The (010) surface of RuOsS4 in P21/c (against: TiO2) was studied in band alignment (HSE06, as a correction to r2SCAN+rVV10), where its electron injection barrier from rutile TiO2 calculated with HSE06 equals 0.42 eV, its HSE06 valence band offset Ev(rutile TiO2) − Ev(material) equals -2.77 eV and its HSE06 minimum band offset relative to rutile TiO2 equals -2.77 eV.
Within r²SCAN, MoTeO6 in Pc is found to have a theoretical band-gap energy of 2.08 eV.